Simulation summary

(100) VHfTaO6 surface in P4_2nm, tetragonal, 4.7 Å thick layer
functional: PBEsol+DMFT
largest lasting moment of a d shell in the paramagnet: 1.938 μB
largest instantaneous moment of a d shell: 2.146 μB